AuCa₂Sb (P4/mmm, No. 123) was studied in AM05, where its heat of formation equals -0.85 eV/atom.

Within r2SCAN+D3(BJ), W₃NbSe₇Te (P3m1, No. 156) is found to have a heat of formation of -0.62 eV/atom.